DFT results

We ran RPBE at r²SCAN's lattice on a complex of a silicon antisite on the hafnium site and lanthanum on the hafnium site (Si_Hf–La_Hf) in hafnon (HfSiO₄) (charge state -2, C1 symmetry) and found that its average Si–O bond length over 3 bonds to the defect Si is 1.767 Å.